DFT results

Within MACE-MPA-0 (machine-learned potential), ordered Ga0.8Al0.2As (No. 44) is found to have a lowest Γ-point phonon frequency excluding acoustic modes (imaginary reported as negative) of 58.25 1/cm. Within r2SCAN+SOC, the point defect V_{Sb}^{0} (next to 2 Ba, 3 Ga and 1 Sn) in BaGaSnSb3 (No. 11) (24-atom supercell, elemental reference states) (remark: doubtful: it includes the strain energy of another functional's geometry) is found to have a ΔEf of 1.65 eV. A neutral In vacancy in IrCuIn4 (Fmmm) (24-atom cell) was studied in HSE06, where its DOS near EF (about ±0.4 eV) equals 0.354 states/eV per atom. The (110) surface of AcOH (F-43m) (10.3 Å film) was studied in SCAN, where its conduction band minimum below the vacuum level equals 0.67 eV. the BaPdAs (11-20) surface (No. 187) (6.5 Å thick film) was studied in HISS (remark: doubtful: it includes the strain energy of another functional's geometry), where its specific surface energy equals 0.82 J m-2. Within r2SCAN, the Ta2Nb2Ru (110) surface (No. 139) (4.5 Å thick film) is found to have a work function of 4.48 eV. Within r2SCAN, Bi3ScO6 (No. 148) is found to have an enthalpy of formation of -1.91 eV atom⁻¹. Within PBE0, Br substituting for I in Li3ClI2 (Imm2) (1 in 10) is found to have a calculated largest energy gap near the Fermi level of 5.882 eV and a calculated energy gap between occupied and unoccupied states of 5.882 eV.